DFT results

r2SCAN+rVV10 run on ZnSeO3·H2O (#14) finished: E_exf per unit area = 16.3 meV/Å^2, exfoliation energy = 27 meV atom⁻¹, single-layer ionization energy (IE) = 6.44 eV, depth of the monolayer conduction band minimum below the vacuum level = 1.26 eV
r2SCAN+rVV10 run on BeTe (R-3m) finished: E_exf per unit area = 15.6 meV/Å^2, exfoliation energy = 53 meV atom⁻¹, exfoliation energy from a more stable stacking = 15.9 meV/Å^2
r2SCAN+rVV10 run on RuI3 (ruthenium triiodide) (#148) finished: E_exf per unit area = 16.0 meV/Å^2, exfoliation energy = 82 meV atom⁻¹, Fermi-level DOS of the isolated layer = 0.35 per eV per atom, monolayer work function = 5.36 eV
r2SCAN+rVV10 run on BiSb2 (#8) finished: E_exf per unit area = 25.4 meV/Å^2, exfoliation energy = 212 meV atom⁻¹, exfoliation energy without layer relaxation = 33.6 meV/Å^2
r2SCAN+U+rVV10 run on CoCrCl6 (C2) finished: E_exf per unit area = 13.6 meV/Å^2, exfoliation energy = 51 meV atom⁻¹, single-layer ionization energy (IE) = 7.74 eV, depth of the monolayer conduction band minimum below the vacuum level = 5.51 eV
r2SCAN+rVV10 run on GdCBr (C2/m) finished: E_exf per unit area = 14.3 meV/Å^2, exfoliation energy = 32 meV atom⁻¹, Fermi-level DOS of the isolated layer = 0.29 per eV per atom, energy overlap between the valence and conduction bands of a single layer = 0.38 eV, monolayer work function = 4.63 eV
r2SCAN+rVV10 run on Mg2Ga2Te5 (#164) finished: E_exf per unit area = 15.3 meV/Å^2, exfoliation energy = 26 meV atom⁻¹, single-layer ionization energy (IE) = 4.73 eV
r2SCAN+rVV10 run on RbUOBr4 (#12) finished: E_exf per unit area = 12.5 meV/Å^2, exfoliation energy = 60 meV atom⁻¹, single-layer ionization energy (IE) = 6.97 eV